| crystal | space group | functional | result |
|---|---|---|---|
| YPaRh2 | P21/m | DFT (r2SCAN) | γ (most stable face and termination) 1.16 J m-2; work function Φ for the most stable facet and termination 3.14 eV |
| Th3Sn | Pm-3m | DFT (r2SCAN) | γ (most stable face and termination) 1.05 J m-2; work function Φ for the most stable facet and termination 3.53 eV |
| Zr2Te3 | R-3 | r2SCAN+rVV10 | γ (most stable face and termination) 0.53 J m-2; work function Φ for the most stable facet and termination 4.54 eV |
| TlCa2Pb2Te5 | I4/mmm | DFT (r2SCAN) | γ (most stable face and termination) 0.19 J m-2 |
| Sc3GaN | Pm-3m | DFT (r2SCAN) | γ (most stable face and termination) 1.20 J m-2; work function Φ for the most stable facet and termination 3.26 eV |
| Y3GaC | Pm-3m | r2SCAN+rVV10 | γ (most stable face and termination) 1.15 J m-2; work function Φ for the most stable facet and termination 2.84 eV |
| Hf3Re2Ag | P4/mmm | DFT (r2SCAN) | γ (most stable face and termination) 1.20 J m-2; work function Φ for the most stable facet and termination 4.18 eV |
| Sc4Ga3Si | Pmm2 | DFT (r2SCAN) | γ (most stable face and termination) 1.29 J m-2; work function Φ for the most stable facet and termination 4.09 eV |
| Bi2Ga2Te5 | P-3m1 | rev-vdW-DF2 | γ (most stable face and termination) 0.17 J m-2; work function Φ for the most stable facet and termination 4.85 eV |
| ScHfOs2 | Fm-3m | DFT (r2SCAN) | γ (most stable face and termination) 1.53 J m-2; work function Φ for the most stable facet and termination 2.84 eV |
| Pd2Cu5 | C2/c | r2SCAN+rVV10 | γ (most stable face and termination) 1.79 J m-2; work function Φ for the most stable facet and termination 4.93 eV |
| Ba12PtAu6 | R-3 | r2SCAN+rVV10 | γ (most stable face and termination) 0.36 J m-2; work function Φ for the most stable facet and termination 2.35 eV |
| Mo2GaC MAX phase | P63/mmc | DFT (r2SCAN) | γ (most stable face and termination) 1.63 J m-2; work function Φ for the most stable facet and termination 4.29 eV |
| BaLaPd2Sb2 | P-3m1 | DFT (r2SCAN) | γ (most stable face and termination) 0.65 J m-2; work function Φ for the most stable facet and termination 3.07 eV |
| Sc5Ru6Sn | P-3m1 | DFT (r2SCAN) | γ (most stable face and termination) 1.11 J m-2; work function Φ for the most stable facet and termination 3.62 eV |
| La3Pd4As4 | Immm | DFT (r2SCAN) | γ (most stable face and termination) 0.74 J m-2; work function Φ for the most stable facet and termination 4.00 eV |